Crystal, Case, Method, Remark, Result
glassy InGaZnO4, "Zn atom (bonded to 3 O and 1 H; to 4 O without the defect; 1.86 Å from the defect) at an O vacancy holding one H (charge +1; as H on metal; the missing O was bonded to 1 In, 1 Ga and 1 Zn; nearest metals Ga at 2.0 Å, Zn at 2.0 Å, In at 2.5 Å, Zn at 3.2 Å and In at 3.4 Å)", r²SCAN, such values missed their lab check; a learned potential made the glass, ⁶⁷Zn NMR quadrupolar coupling parameter C_Q -25.1 MHz; electric field gradient asymmetry parameter 0.42
amorphous In-Ga-Zn oxide (In:Ga:Zn = 3:1:1), "Zn atom (bonded to 4 O; 3.96 Å from the defect) at interstitial H (charge -1; as H on metal; nearest metals Zn at 1.6 Å, Zn at 1.7 Å, In at 2.6 Å, In at 2.7 Å and In at 3.5 Å)", HSE06 on r2SCAN geometries, such values missed their lab check; a learned potential made the glass; usually not the lowest form at this charge; includes a lasting rearrangement of the glass, ⁶⁷Zn NMR quadrupolar coupling parameter C_Q 14.6 MHz
amorphous In-Ga-Zn oxide (In:Ga:Zn = 1:1:4), "Zn atom (neighbours O at 1.91, 2.05, 2.05 and 2.07 Å; nearest metal Ga at 2.68 Å; 2.16 Å from the defect) at an O vacancy (charge +2; the missing O was bonded to 4 Zn; nearest metals Zn at 2.0 Å, Zn at 2.1 Å, Zn at 2.2 Å, Zn at 2.8 Å and Zn at 3.3 Å)", LAK on r2SCAN geometries, such values missed their lab check; a learned potential made the glass, ⁶⁷Zn NMR quadrupolar coupling parameter C_Q 19.5 MHz; electric field gradient asymmetry parameter 0.83
amorphous In-Zn oxide (In:Zn = 1:3), "Zn atom (bonded to 5 O at 1.96 to 2.34 Å), defect-free, quenched sample 4", r²SCAN, such values missed their lab check; a learned potential made the glass, ⁶⁷Zn NMR quadrupolar coupling parameter C_Q -14.0 MHz; electric field gradient asymmetry parameter 0.25
amorphous phase of In-Ga-Zn-O with 4:2:3 cation stoichiometry, "Zn atom (bonded to 5 O; to 4 O without the defect; 3.58 Å from the defect) at an O vacancy holding one H (charge +1; as H on metal; the missing O was bonded to 2 In and 1 Ga; nearest metals Ga at 1.6 Å, In at 2.1 Å, In at 2.9 Å, In at 3.1 Å and Ga at 3.2 Å)", HSE06 on r2SCAN geometries, such values missed their lab check; a learned potential made the glass, ⁶⁷Zn NMR quadrupolar coupling parameter C_Q -17.5 MHz
amorphous phase of In-Ga-Zn-O with 1:3:6 cation stoichiometry, "Zn atom (bonded to 4 O; 3.81 Å from the defect) at an O vacancy (charge 0; the missing O was bonded to 1 Ga and 2 Zn; nearest metals Ga at 1.5 Å, Zn at 1.6 Å, Zn at 2.6 Å, Ga at 2.9 Å and Zn at 3.7 Å)", HSE06 on r2SCAN geometries, such values missed their lab check; a learned potential made the glass; includes a lasting rearrangement of the glass, ⁶⁷Zn NMR quadrupolar coupling parameter C_Q 17.2 MHz
amorphous In-Ga-Zn oxide (In:Ga:Zn = 1:1:2), "Zn atom (neighbours O at 1.85, 1.90 and 1.92 Å; nearest metal Zn at 2.72 Å; 1.73 Å from the defect) at an O vacancy (charge +2; the missing O was bonded to 2 In and 2 Zn; nearest metals Zn at 1.7 Å, In at 2.6 Å, Ga at 3.0 Å, Zn at 3.1 Å and Zn at 3.2 Å)", LAK on r2SCAN geometries, such values missed their lab check; a learned potential made the glass; includes a lasting rearrangement of the glass, ⁶⁷Zn NMR quadrupolar coupling parameter C_Q 58.9 MHz; electric field gradient asymmetry parameter 0.23
"gallium zinc oxide (amorphous, 1 Ga per 2 Zn)", "Zn atom (bonded to 4 O; 3.08 Å from the defect) at an O vacancy (charge +2; the missing O was bonded to 1 Ga and 3 Zn; nearest metals Ga at 2.1 Å, Zn at 2.2 Å, Zn at 2.4 Å, Zn at 3.1 Å and Zn at 3.1 Å)", r²SCAN, such values missed their lab check; a learned potential made the glass, ⁶⁷Zn NMR quadrupolar coupling parameter C_Q -24.3 MHz; electric field gradient asymmetry parameter 0.67
amorphous phase of In-Ga-Zn-O with 2:1:3 cation stoichiometry, "Zn atom (bonded to 4 O at 1.90 to 2.02 Å), defect-free, quenched sample 2", r²SCAN, such values missed their lab check; a learned potential made the glass, ⁶⁷Zn NMR quadrupolar coupling parameter C_Q -21.9 MHz; electric field gradient asymmetry parameter 0.74
amorphous phase of In-Ga-Zn-O with 5:1:3 cation stoichiometry, "Zn atom (bonded to 5 O; 3.96 Å from the defect) at an O vacancy (charge +2; the missing O was bonded to 2 In and 2 Zn; nearest metals Zn at 2.3 Å, In at 2.6 Å, Zn at 2.8 Å, In at 2.8 Å and Ga at 3.1 Å)", r²SCAN, such values missed their lab check; a learned potential made the glass; includes a lasting rearrangement of the glass, ⁶⁷Zn NMR quadrupolar coupling parameter C_Q -19.1 MHz; electric field gradient asymmetry parameter 0.45
amorphous phase of In-Ga-Zn-O with 1:3:2 cation stoichiometry, "Zn atom (bonded to 5 O at 1.95 to 2.32 Å), defect-free, quenched sample 4", r2SCAN with semicore states, such values missed their lab check; a learned potential made the glass, ⁶⁷Zn NMR quadrupolar coupling parameter C_Q 22.9 MHz
amorphous In-Zn oxide (In:Zn = 1:5), "Zn atom (bonded to 5 O; 2.81 Å from the defect) (the lower in coupling of 2 such) at interstitial H (charge +1; as a hydroxyl; nearest metals Zn at 2.4 Å, In at 2.8 Å, Zn at 2.8 Å, Zn at 2.8 Å and In at 2.9 Å)", r²SCAN, such values missed their lab check; a learned potential made the glass; includes a lasting rearrangement of the glass, ⁶⁷Zn NMR quadrupolar coupling parameter C_Q 7.4 MHz; electric field gradient asymmetry parameter 0.52
amorphous phase of In-Ga-Zn-O with 3:2:1 cation stoichiometry, "Zn atom (bonded to 4 O; 3.11 Å from the defect) at interstitial H (charge -1; as H on metal; nearest metals Zn at 1.8 Å, In at 1.9 Å, Ga at 2.9 Å, Zn at 3.1 Å and In at 3.1 Å)", r²SCAN, such values missed their lab check; a learned potential made the glass; usually not the lowest form at this charge, ⁶⁷Zn NMR quadrupolar coupling parameter C_Q 17.9 MHz; electric field gradient asymmetry parameter 0.55
amorphous In-Ga-Zn oxide (In:Ga:Zn = 5:1:6), "Zn atom (bonded to 4 O; 3.33 Å from the defect) at an O vacancy (charge 0; the missing O was bonded to 3 In; nearest metals In at 1.3 Å, In at 2.2 Å, In at 3.0 Å, Zn at 3.3 Å and In at 3.3 Å)", r²SCAN, such values missed their lab check; a learned potential made the glass; includes a lasting rearrangement of the glass, ⁶⁷Zn NMR quadrupolar coupling parameter C_Q 25.2 MHz; electric field gradient asymmetry parameter 0.46
amorphous In-Ga-Zn oxide (In:Ga:Zn = 2:1:1), "Zn atom (bonded to 4 O; 2.55 Å from the defect) at interstitial H (charge -1; as a hydroxyl; nearest metals In at 2.5 Å, Zn at 2.6 Å, Ga at 2.6 Å, In at 2.6 Å and In at 3.0 Å)", LAK on r2SCAN geometries, "such values missed their lab check; a learned potential made the glass; it may ionize in a larger cell; metals trap two of the electrons, and in HSE06 such forms are almost never as stable as charge +1; includes a lasting rearrangement of the glass", ⁶⁷Zn NMR quadrupolar coupling parameter C_Q -12.0 MHz
"indium zinc oxide (amorphous, 1 In per 1 Zn)", "Zn atom (bonded to 5 O; 2.77 Å from the defect) at an O vacancy (charge +2; the missing O was bonded to 3 In and 1 Zn; nearest metals Zn at 2.1 Å, In at 2.4 Å, In at 2.6 Å, In at 2.7 Å and Zn at 2.8 Å)", LAK on r2SCAN geometries, such values missed their lab check; a learned potential made the glass, ⁶⁷Zn NMR quadrupolar coupling parameter C_Q -15.5 MHz